Computed values

ordered Mg$_{0.5}$Hg$_{0.5}$S (P$\bar{4}$m2); GGA-PBEsol; mean electron mass 0.15 m_e